| Compound | Symmetry | Functional | Bandwidth of hyperbolic dispersion [eV] | Absorptive part ε2 of the interband dielectric function averaged from 800 to 2500 nm |
|---|---|---|---|---|
| Al₄Mg₄Y₅ | I4/m | r2SCAN | 0.00 | 43 |